Calculated properties

Compound & Method & Remark & Result \\
\hline
film of TiSb$_{2}$(101) on NaI(100) & r2SCAN+rVV10 & this method failed a lab check: work of separation & work of separation 0.423 J/m² \\
P63/mmc C(0001) on P42/mnm SnO2(100) & r2SCAN+rVV10 & this method failed a lab check: work of separation & work of separation 0.338 J/m² \\
film of α-W(110) on LaCu$_{2}$(0001) & r2SCAN+rVV10 & - & work of separation 3.97 J/m²; shortest distance across 2.49 Å; contact potential 0.785 eV \\
film of NaCl(100) on Ba$_{3}$Nb$_{2}$O$_{8}$(01$\bar{1}$2) & r2SCAN+rVV10 & - & work of separation 0.478 J/m²; shortest distance across 2.25 Å; interface dipole 0.569 eV \\
Fm-3m Cu(111) on Fm-3m MgO(100) & r2SCAN+rVV10 & this method failed a lab check: work of separation & work of separation 0.781 J/m² \\
film of Ta$_{2}$C(10$\bar{1}$0) on BAs(110) & r2SCAN+rVV10 & this method failed a lab check: work of separation & work of separation 3.33 J/m² \\
film of cubic CdS(110) on Sr$_{2}$SnS$_{4}$(010) & r2SCAN+rVV10 & - & work of separation 0.777 J/m²; shortest distance across 2.54 Å; interface dipole 1.09 eV \\
film of Al(100) on La$_{2}$Si$_{2}$O$_{7}$(100) & r2SCAN+rVV10 & this method failed a lab check: work of separation & work of separation 0.418 J/m² \\
P-3m1 Ag2F(01-11) on C2/m Ga2O3(100), fit 2 & r2SCAN+rVV10 & this method failed a lab check: work of separation & work of separation 1.03 J/m² \\
film of Hf$_{5}$Si$_{3}$(10$\bar{1}$0) on NaCl(110) & r2SCAN+rVV10 & this method failed a lab check: work of separation & work of separation 0.872 J/m² \\
Fm-3m TbAs(100) on Fm-3m NaBr(100) & r2SCAN+rVV10 & this method failed a lab check: work of separation & work of separation 0.828 J/m² \\
film of Zr$_{5}$Te$_{4}$(110) on NaBr(100) & r2SCAN+rVV10 & this method failed a lab check: work of separation & work of separation 0.325 J/m² \\
film of RuO$_{2}$(100) on WO$_{3}$(001) & r2SCAN+rVV10 & this method failed a lab check: work of separation & work of separation 0.648 J/m² \\
film of Co$_{2}$FeAl(110) on SrHfO$_{3}$(001), lattice match 2 & r2SCAN+rVV10 & this method failed a lab check: work of separation & work of separation 1.40 J/m² \\
film of PbF$_{2}$(110) on As$_{2}$Se$_{3}$(010) & r2SCAN+rVV10 & - & work of separation 0.362 J/m²; shortest distance across 2.92 Å; interface dipole -0.139 eV \\
P4/nmm NaMgAs(001) on F-43m GaAs(110) & r2SCAN+rVV10 & - & work of separation 0.274 J/m²; shortest distance across 2.85 Å; interface dipole -1.05 eV \\
Fm-3m CaO(100) on R-3c Ba3W2O9(11-20) & r2SCAN+rVV10 & - & work of separation 0.543 J/m²; shortest distance across 2.59 Å; interface dipole 0.787 eV \\
Fm-3m LiF(100) on P42/mnm MgF2(110) & r2SCAN+rVV10 & - & work of separation 0.627 J/m²; shortest distance across 1.85 Å; interface dipole -2.23 eV \\
film of Ti(10$\bar{1}$0) on HfSiO$_{4}$(110) & r2SCAN+rVV10 & this method failed a lab check: work of separation & work of separation 2.49 J/m² \\
Y(0001) on LiYF4(101) (scheelite structure) & r2SCAN+rVV10 & this method failed a lab check: a work of adhesion's change between two substrates & work of separation 0.860 J/m²; work of adhesion (at most twice the metal's surface energy) 0.860 J/m²; contact angle 107 degrees \\
film of Sb(0001) on MgI$_{2}$(0001) & r2SCAN+rVV10 & this method failed a lab check: work of separation & work of separation 0.224 J/m² \\
film of Cu(100) on Y$_{3}$Ge$_{5}$(011) & r2SCAN+rVV10 & - & work of separation 2.36 J/m²; shortest distance across 2.40 Å; contact potential 0.176 eV \\
film of RbBr(100) on RbTmO$_{2}$(0001) & r2SCAN+rVV10 & - & work of separation 0.118 J/m²; shortest distance across 3.73 Å; interface dipole -0.0716 eV \\
film of BaO(100) on AgScO$_{2}$(01$\bar{1}$2) & r2SCAN+rVV10 & - & work of separation 0.809 J/m²; shortest distance across 2.04 Å; interface dipole -1.87 eV \\
film of CuAl$_{2}$(110) on BAs(110) & r2SCAN+rVV10 & this method failed a lab check: work of separation & work of separation 1.57 J/m² \\
I4/mcm CoSn2(101) on R-3c InF3(10-14) & r2SCAN+rVV10 & this method failed a lab check: work of separation & work of separation 0.960 J/m² \\
film of cubic GaN(100) on TiO$_{2}$(100) (P4$_{2}$/mnm) & r2SCAN+rVV10 & - & work of separation 3.26 J/m²; shortest distance across 1.80 Å; interface dipole 1.08 eV \\
film of KMgF$_{3}$(100) on Ba$_{3}$P$_{2}$O$_{8}$(0001) & r2SCAN+rVV10 & - & work of separation 0.492 J/m²; shortest distance across 2.04 Å; interface dipole 2.02 eV \\
film of RbMnF$_{3}$(100) on KMnF$_{3}$(100) & r2SCAN+rVV10 & - & work of separation 1.16 J/m²; shortest distance across 2.08 Å; interface dipole 0.758 eV \\
film of SnO$_{2}$(101) on TeO$_{2}$(101), lattice match 2 & r2SCAN+rVV10 & - & work of separation 1.08 J/m²; shortest distance across 2.01 Å; interface dipole 0.811 eV \\
film of PtS$_{2}$(0001) on SrAl$_{4}$O$_{7}$(100) & r2SCAN+rVV10 & - & work of separation 0.325 J/m²; shortest distance across 2.95 Å; interface dipole 0.324 eV \\
film of ZnSiN$_{2}$(010) on GeAsSe(001) & r2SCAN+rVV10 & - & work of separation 0.646 J/m²; shortest distance across 2.56 Å; interface dipole 1.01 eV \\